DFT results

MoNbS4, nanosheet
functional: DFT-LDA
workfunction: 6.21 eV

SnSSe, nanosheet, on the lattice of WSSe
functional: DFT (PBEsol)
remark: doubtful
workfunction: 5.39 eV

CdO, nanosheet, -2.4% biaxial strain in its plane
functional: DFT-LDA
workfunction: 4.10 eV

VSeTe, nanosheet, +3% uniaxial strain in its plane, at right angles to a shortest lattice vector
functional: DFT (PBEsol)
remark: doubtful
workfunction: 5.29 eV